Au₈In (100) surface (C2/m), 17.2-Å-thick slab; HSE06 (remark: doubtful: it includes the strain energy of another functional's geometry); specific surface energy 0.90 J m-2